DFT results

| Formula | Symmetry | System | Functional | Remark | Result |
|---|---|---|---|---|---|
| NiZrO3 | R-3 | - | r2SCAN | - | net magnetic moment 0.00 μB per atom |
| NbMoS2Se2 | P-6m2 | +3% equibiaxial strain in (0001), other strain components zero | GFN1-xTB (tight binding) | - | density of states within about 0.2 eV of the Fermi level 0.870 states/eV per atom; energy relative to the unstrained cell 14.93 meV/atom; mean in-plane stress, positive in tension 4.183 GPa |
| WNbSi2 | R-3m | - | PET-OMat-S (machine-learned potential) | - | elastic constant C44 111.8 GPa; Poisson's ratio (Hill average) 0.325; longitudinal speed of sound in a polycrystal 5.407 km/s; transverse speed of sound in a polycrystal 2.751 km/s; elastic Debye temperature 360.7 K |
| In3Ga4P7 | R3m | (0001) in-plane biaxial strain of -1.5% | PBEsol | - | calculated smallest direct gap 0.789 eV |
| Al2GeO5 | Pnma | - | PBEsol | - | formation energy -2.56 eV per atom |
| cubic strontium dichloride | - | (001) in-plane biaxial strain of -2% | CHGNet 0.3.0 (machine-learned potential) | - | energy relative to the unstrained cell 4.886 meV/atom; mean in-plane stress, positive in tension -1.386 GPa |
| NbW | P2_1/m | at 12 gigapascals | LDA (VWN) | doubtful: it includes the strain energy of another functional's geometry | enthalpy relative to the Cmmm structure 0.110 meV/atom |
| BaCaZr2O6 | Imm2 | - | rigid-ion Morse (force field) | - | volume 14.0 Å³ per atom |